Computed values

Within RPBE, the (111) surface of PdCuZn2 (P4/mmm) is found to have a DFT-RPBE adsorption energy E_ads of O of 0.65 eV, a ΔE_ads(CO) at the RPBE level of -0.54 eV and an E_ads(O) − E_ads(CO) (RPBE) of 1.19 eV.

Within RPBE, the (0 1 1) surface of orthorhombic Zn4Cu2Rh2La3 (No. 71) is found to have a DFT-RPBE adsorption energy E_ads of O of -1.57 eV.

Within RPBE, the (0 0 1) surface of orthorhombic PtRuP (No. 62) is found to have a DFT-RPBE adsorption energy E_ads of O of 0.37 eV.

Within RPBE, the (1 0 0) surface of tetragonal Co4FeMnGe2 (No. 123) is found to have a DFT-RPBE adsorption energy E_ads of O of -0.31 eV.

Within RPBE, the (1 1 0) surface of tetragonal Pb2Rh (No. 140) is found to have a DFT-RPBE adsorption energy E_ads of O of 1.01 eV, a ΔE_ads(CO) at the RPBE level of -0.97 eV and an E_ads(O) − E_ads(CO) (RPBE) of 1.98 eV.